Calculated properties

MACE-MPA-0 (machine-learned potential) predicts that Zr4Ti7VMo4 (C2/m) (far pair) (remark: doubtful) has a pairwise interaction energy ΔE_int (positive = repulsive) of 0.030 eV.